Calculated properties

tetragonal In<sub>4</sub>GaAl<sub>3</sub>As<sub>8</sub> (I-4m2, no. 119) by TASK -> average electron effective mass 0.10 m_e
rhombohedral B<sub>4</sub>PAsSb<sub>2</sub> (R3m, no. 160) by AK13 -> average electron effective mass 0.40 m_e
cubic HfPtSi (F-43m, no. 216) by r2SCAN -> average electron effective mass 1.06 m_e
trigonal CaBi<sub>2</sub>O<sub>6</sub> (P-31m, no. 162) by mTASK -> average electron effective mass 0.53 m_e
orthorhombic KLiSe (Pnma, no. 62) by r2SCAN -> average electron effective mass 0.29 m_e
rhombohedral Ba<sub>2</sub>AsI (R-3m, no. 166) by GLLB-SC -> average electron effective mass 0.49 m_e
SnSi5 (Imm2) by HSE06 (remark: doubtful) -> average electron effective mass 0.25 m_e
monoclinic Be<sub>2</sub>HF<sub>3</sub> (C2, no. 5) by LAK -> average electron effective mass 2.62 m_e
trigonal LiRuF<sub>6</sub> (P312, no. 149) by MS2 (remark: doubtful) -> average electron effective mass 6.01 m_e
trigonal ScCu<sub>3</sub>Ga<sub>2</sub>O<sub>6</sub> (P-3m1, no. 164) by LDA -> average electron effective mass 0.48 m_e
cubic Sr<sub>2</sub>AgAs (Fm-3m, no. 225) by r2SCAN (remark: doubtful: the gap is so narrow that the bands may be inverted) -> average electron effective mass 0.15 m_e
trigonal CaBePH (P3m1, no. 156) by TASK -> average electron effective mass 0.51 m_e